Calculated properties

Task: estimate the CCSD(T) at the basis limit result for ClH2Si-SnH3 bond activation by insertion of In(CH3).
Answer: E(TS) − E(separated reactants) for insertion 69.35 kJ/mol, reaction energy ΔE -65.89 kJ/mol and singlet-triplet energy gap ΔE_ST of the attacker 196.70 kJ/mol

Q: What does HSE06 with spin–orbit coupling give for Ga substituting for Si in atomic plane 3 of the interface between amorphous Ti0.50(Si,Ge)0.50 and Si0.5Ge0.5 (site 1, coordinated by 1 Ge and 3 Si, sample 13)?
A: The energy change on segregation from the bulk is -0.166 eV and the change in electron Schottky barrier height is 0.338 eV.